## PdUGe in Pnma
DFT-r2SCAN results
density: 11.46 g cm⁻³
decomposition energy ΔEd (compound minus competing phases): -125 meV per atom
crystal binding energy relative to isolated atoms: 5.14 eV atom⁻¹
Fermi-level density of states: 0.63 per eV per atom

## Tl3Hg3MgNa2 in P6_3/mcm
DFT-r2SCAN results
density: 9.20 g cm⁻³
decomposition energy ΔEd (compound minus competing phases): 58 meV per atom
crystal binding energy relative to isolated atoms: 1.40 eV atom⁻¹
Fermi-level density of states: 0.35 per eV per atom